| Compound | Symmetry | Method | Hole effective mass m_h* harmonically averaged over directions [m0] |
|---|---|---|---|
| InGaAl2O6 | Cm, monoclinic | DFT-LDA | 3.056 |